First-principles data

## W7Mo in C2/m, no. 12, Ta_W defect (site 3 of 4), 1/21 substitution
r2SCAN results
a: 10.04 Å
lattice parameter b: 3.174 Å
c-axis length: 8.979 Å
average nearest-neighbor distance at the 8-coordinate dopant site: 2.766 Å
volume change per atom: 0.403 %

## Li2Ca2PAs in Pmm2, no. 25
PBE results
a: 4.060 Å
lattice parameter b: 4.232 Å
c-axis length: 7.329 Å
D_calc: 2.636 g/cc
avg. NN distance rNN: 2.664 Å
mean separation ⟨d⟩ between phosphorus and its 3 closest neighbors: 2.417 Å

## B2PN in P-4m2, no. 115, S_P defect, doped with 6.25% sulfur
PBE results
a: 2.913 Å
c-axis length: 4.134 Å
average nearest-neighbor distance at the 4-coordinate dopant site: 1.919 Å
volume change per atom: -0.112 %

## Ag5Pb2O6 in P-31m, Sb substituting for Pb, 1 in 4
r2SCAN results
a: 6.035 Å
c-axis length: 6.282 Å
average nearest-neighbor distance at the 6-coordinate dopant site: 2.008 Å
volume change per atom: -0.293 %

## omega-phase Ti, Hf_Ti defect (11-fold site), doped with 2.78% hafnium
PBEsol results
a: 4.522 Å
c-axis length: 2.799 Å
average nearest-neighbor distance at the 11-coordinate dopant site: 2.872 Å
volume change per atom: 0.812 %

## RbLiCu2Te2 in P-3m1, no. 164
PBE results
a: 4.441 Å
c-axis length: 8.767 Å

## MgZn2O3 in P3m1, no. 156, Sb_Mg defect (site 2 of 2), 1/6 substitution
PBE results
a: 3.348 Å
c-axis length: 15.79 Å
average nearest-neighbor distance at the 4-coordinate dopant site: 2.178 Å
volume change per atom: 3.979 %

## LiSc2Pt in Fm-3m, Ti substituting for Sc, 1 in 16
r2SCAN results
a: 6.568 Å
average nearest-neighbor distance at the 8-coordinate dopant site: 2.772 Å
volume change per atom: -0.901 %